DFT results

At the DFT-r2SCAN level, SrLuO4 (#8) shows a volume of 14.2 Å³ per atom.